DFT results

Q: What does HSE06 give for Si self-diffusion along the Σ5 (001) twist grain boundary in diamond-cubic Si (with charge 0) (remark: not checked against measurements; not relaxed in its magnetic state)?
A: The change in diffusion activation energy from bulk to boundary (direction of lowest activation energy) is -0.95 eV.

Q: What does PBEsol give for interfacial diffusion of Re at the Mo(110)/TiN(111) coincidence interface with Ti-terminated TiN (periodic interface cell with 14:13 surface cells, 0.8° between the lattices, TiN strain 0.2% × -2.7%) (remark: the same calculation in r2SCAN missed its lab check; an idealized interface; may depend on the cell's width)?
A: The change in diffusion activation energy from bulk to boundary (direction of lowest activation energy) is -0.17 eV and the effective boundary activation energy with segregation, Q_gb + E_seg, minus the bulk activation energy (lowest-Q direction) is -0.47 eV.

Q: What does RPBE give for O diffusion along the Σ13 (431)[-111] STGB in bcc Mo (remark: the same calculation in r2SCAN missed its lab check; the path in the bulk is nearly flat, and its top is unsure)?
A: The change in diffusion activation energy from bulk to boundary (direction of lowest activation energy) is 0.62 eV.